DFT results

[PBE0-D3(BJ)/SMD//B3LYP-D4 with no outer waters and a literature proton hydration energy] aqueous reduction [VOF(OH)(H2O)3] + e⁻ → [VF(OH)3(H2O)]⁻ + H2O (remark: the same calculation in ωB97M-V/SMD missed its lab check; the method's mean absolute error on like measurements is 0.38 V): standard electrode potential vs SHE = -0.08 V
[rev-vdW-DF2] reaction HfHCpCl* → HfCpCl* + H* on Hf/N-terminated HfN(100) (remark: this method missed its lab check): activation energy (Ea) relative to the adsorbed reactant state = 1.00 eV
[LAK on r2SCAN geometries] amorphous In-Ga-Zn-O (In:Ga:Zn = 2:1:3), O atom (bonded to 2 In, 1 Ga and 1 Zn at 1.83 to 2.42 Å), defect-free, quenched sample 7 (remark: such values missed their lab check; a learned potential made the glass): ¹⁷O quadrupole coupling constant (C_Q) = -2.45 MHz
[rev-vdW-DF2//r2SCAN+rVV10] β-ZrF4(100) with one added ZrF4 unit, ligand transfer F* + AlCl(CH3)2 → CH3* + AlFCl(CH3), which hands CH3 to the added Zr atom (originally bonded to 6 F), 1.54 nm² cell (remark: not checked against measurements; a surface atom is also pulled from its site; the product has a lower form): energy of the separated products relative to the separated reactants = 1.13 eV, desorption energy of the volatile product = 2.28 eV
[PBEsol] magnesium and molybdenum co-doped HfO2, monoclinic P21/c polymorph, 6.25% and 6.25% of cation sites respectively, stress-free, one quasi-random Hf28Mg2Mo2O64 cell (remark: not checked against measurements): computed VBM–CBM gap (counting any defect levels) = 1.77 eV
[ωB97M-V/C-PCM//B3LYP-D4] the aqueous cleavage of the Ge-Ge bond of Ge(GeH3)(OH)2-GeH3 (a cluster model of germanium) by HF2⁻, 3 further explicit waters, etchant at 1 mol/L, associative path (remark: this method missed its lab check; the change with temperature is unreliable; ωB97M-V's barriers for Ge and SiGe are far above those from measured etch rates): log10 of the Eyring rate constant per bond (s⁻¹) at 80 °C and 1 M etchant = -4.8
[optB88-vdW//rev-vdW-DF2] Al(CH3)2Cl_ad on the Al3Sc(111) facet terminated by both Al and Sc and already bearing CH3 at a surface density of 8.6 nm⁻², 1.16 nm² cell (remark: the same calculation in rev-vdW-DF2 missed its lab check on clean surfaces; an adsorbed state may be short-lived; it binds differently on the clean surface): E_ads − E_ads(clean surface), positive if weaker = 0.67 eV
[RPBE//r2SCAN+rVV10] β-Si3N4(10-10) with 4.5 NH2 and 4.5 NH per nm², after replacing 4.5 NH2 per nm² by F, 1.32 nm² cell: shift of the vacuum level from the unmodified surface, relative to the potential deep in the slab = 1.73 eV
[HSE06 on r2SCAN+rVV10 geometries] Sc/Mo co-doped tetragonal Hf0.5Zr0.5O2 (P42/nmc) with 12.5% Sc and 6.25% Mo on the cation sites, stress-free, one quasi-random Hf13Zr13Sc4Mo2O64 cell (remark: not checked against measurements): offset of the highest occupied level from that of the polar Pca2_1 phase, aligned at the anions = -0.14 eV, CBO with respect to the polar Pca21 phase, aligned at the anions = 0.41 eV
[rev-vdW-DF2] hydroxylated (0001) surface of α-Al2O3 at a bridging OH coverage of 15.3 nm⁻², band of the antisymmetric deformation of CH3 bonded to C (2 modes per cell) at the reacting site after the step O-H* + Ru(EtCp)2 → O-Ru(EtCp)* + EtCpH, 1.4 nm² cell (remark: not checked against measurements; the product may have lower forms): IR band intensity per simulation cell (electric field along the surface normal) = 7.6 km/mol
[LDA on r2SCAN+rVV10 geometries] a shorted capacitor of polar (Pca21) Hf0.5Zr0.5O2 (001) between Mo(110) electrodes, 8 cation planes thick, ordered alloy, bcc Mo strained to fit the film, abrupt single-domain model, polarization counted from cubic fluorite, with 1 O added for each outermost cation at its top interface, polarized toward the top interface (remark: not checked against measurements): out-of-plane internal field E_int in the film (positive if parallel to the polarization) = 0.1 MV/cm
[r2SCAN with semicore states] amorphous In-Ga-Zn oxide (In:Ga:Zn = 1:4:1), Ga atom (bonded to 4 O at 1.79 to 1.88 Å), defect-free, quenched sample 4 (remark: such values missed their lab check; a learned potential made the glass): ⁷¹Ga quadrupolar coupling constant C_Q = -21.3 MHz
[harmonic transition-state theory on RPBE//rev-vdW-DF2] HI* → H* + I* on Si-terminated NbSi2(10-12) with 9.8 Si/nm² preadsorbed, 1.53 nm² cell (remark: no saddle, as the path falls straight to the products): log10 of the reverse rate constant in s⁻¹ at 300 °C, per site at unit coverages = 1.3, base-10 logarithm of the reactive sticking coefficient at 300 °C = -3.1
[LAK ΔSCF on r2SCAN geometries] amorphous Al2O3 between W(110) electrodes, W atom (bonded to 2 O at 2.08 to 2.33 Å and 6 W at 2.68 to 3.22 Å; in the electrode's outer plane) in a stack (remark: atoms' shifts narrowly missed their lab check; one small model of the interface; the stack has a lower, rebuilt form): Fermi-level-referenced W 4f7/2 binding energy (calibrated with one measured line) = 31.59 eV, ΔEB(W 4f) relative to the mean line inside the electrode = 0.42 eV
[PBE0-D3(BJ)//ωB97X-D3(BJ)] gas-phase dissociative ionization e⁻ + MgCp2(OH2) → MgCp2 + H2O⁺ + 2 e⁻ (remark: not checked against measurements): thermochemical threshold Eth(0 K) = 12.62 eV
[optB88-vdW on rev-vdW-DF2 geometries] bare Nb(110), ordered monolayer of the thiol C18H38S (R-SH → RS* + ½ H2, R = octadecyl), 5.21 molecules per nm², 2 per cell (remark: this kind of calculation missed its lab check; such changes were mostly too negative; noisy by about 0.05 eV): work-function modification Δϕ due to the coating = -2.22 eV